DFT results

lanthanum iron ruthenium germanide La2FeRuGe2 (space group #115), 1 + 1 superlattice by DFT-r2SCAN → D(E) averaged from about 0.4 eV below to about 0.4 eV above EF 0.750 states/eV per atom, Hill shear modulus 35.57 GPa, Hill Young's modulus EH 91.20 GPa, Poisson's ratio (Hill) 0.282, vL (polycrystal) 3.956 km/s, vt (polycrystal) 2.180 km/s